Simulation summary

amorphous SiO2 film surface with an areal OH density of 4.1/nm², (cyclopentadienyl)tris(dimethylamido)hafnium adsorbed on a full inhibitor layer of benzotriazole (bound by benzotriazole + OH* → C6H4N3* + H2O; 2.1 per nm²), lateral cell area: 1.45 nm²
functional: ωB97M-V//r2SCAN+rVV10
remark: not checked against measurements; one patch of a glass that a learned potential made; the slab has a lower form
E_ads of the molecule (negative = bound): -1.13 eV